* Ca₂Au₂Pb(100) surface (space group P4/mbm), slab thickness = 7.8 Å: PBE+D3(BJ) workfunction 3.20 eV